Simulation summary

According to r2SCAN+rVV10, (cyclopentadienyl)tris(dimethylamido)hafnium adsorbed on a full inhibitor layer of trichloro(propyl)silane (bound by Si(nPr)Cl3 → SiC3H7Cl* + 2 Cl*; 1.3 per nm²), less one molecule per cell, on bare Ru(0001) (1.57 nm² cell) (remark: not checked against measurements; the inhibitors move aside, over an unknown barrier) has an adsorption energy of the intact molecule, negative when bound of -3.74 eV.

According to harmonic transition-state theory on RPBE//rev-vdW-DF2, the reaction Mo(CH2CHCH2)Cp(CO)2* → Mo(CH2CHCH2)Cp(CO)* + CO* on Mo(110) precovered with 1.1 (Cp) per nm² (1.75 nm² cell) (remark: may be too fast, as any rise to the separated fragments isn't counted) has a log10(sr) at 300 °C, with sr the reactive sticking coefficient without blocking by the layer of 0.0.